Simulation summary

compound & symmetry & system & method & remark & result \\
\hline
V$_3$Rh$_5$ & Amm2 & neutral Vac$_\text{V}$ defect (site 2 of 3), 32-atom supercell & r2SCAN & - & spin polarisation of the electronic states near the Fermi level 7.95 %; largest on-site spin moment 1.634 μ_B \\
WCo$_3$ (100) & Pmmn & film thickness 6.1 Å & PBEsol & - & magnetic moment per atom 0.5 μB/atom \\
NaBTiO$_4$ (100) & I$\bar{4}$ & film thickness 12.3 Å & r2SCAN & - & average nearest-neighbor distance ⟨d$_{NN}$⟩ 1.633 Å; z$_{max}$ − z$_{min}$ of the slab's atomic positions 11.39 Å; closest atom–atom distance 1.324 Å \\
Y2CoZn & Fm-3m & - & PBEsol & - & atomic volume 20 Å³ per atom \\
Ta$_3$Mo$_4$Cr (110) & P4/mmm & film thickness 11.1 Å & r2SCAN & - & mean density of states in a window of roughly ±0.2 eV centred on E$_F$ 0.720 states/eV per atom \\
Zr$_2$Ti$_2$NbN$_5$ & R$\bar{3}$m & W$_\text{Nb}$ defect, 1/4 substitution & r2SCAN & - & mean density of states in a window of roughly ±0.4 eV centred on E$_F$ 0.399 states/eV per atom \\
MgPb3S2Se2 & R-3m & - & PBEsol & - & atomic volume 25 Å³ per atom \\
Cu3As2O8 & P-1 & Bi substituting for As, 1 in 4 & B3LYP & not the ground state; doubtful & computed largest energy gap near the Fermi level 2.569 eV \\